formula  space group  functional  result
GaLaCaSi  #38  r²SCAN  volume 26.0 Å³/atom
CdSiTeO6  #149  BEEF-vdW  volume 12.0 Å³/atom
HfTa3Rh4  Cm  GGA-PBEsol  volume 15.9 Å³/atom
ordered AlP0.5Sb0.5  #156  GGA-PBEsol  lowest optical phonon at the zone centre (negative if imaginary) 64.43 cm⁻¹